Simulation summary

Crystal; System; Method; Remark; Bulk energy of the parent phase with respect to monoclinic P21/c bulk [meV per cation]
a free-standing (101) film of 8 cation layers cut from polar orthorhombic (Pca21) ZrO2; polar axis c, with 4 H2O taken up on each face per 37 Å² cell; LDA on r²SCAN+rVV10 geometries; not checked against measurements; 40.1
t-HfO₂ (001) slab in vacuum (P42/nmc, 6 cation layers); Miller indices referred to a 3.6 × 3.6 × 5.2 Å cell, 1 HF adsorbed per 25 Å² surface cell on each side; one-shot HSE06 on r²SCAN+rVV10 orbitals and geometries; not checked against measurements; 155.5
free-standing Hf₀.₅Zr₀.₅O₂ slab (parent phase: polar orthorhombic Pca21, orientation: (100), cation layers: 2); [001] polar axis, layer-by-layer Hf/Zr ordering, in-plane lattice vectors relaxed, as-cut reference areas, adsorbate-free, faces assigned by as-cut polarity; r²SCAN on r²SCAN+rVV10 geometries; not checked against measurements; 54.6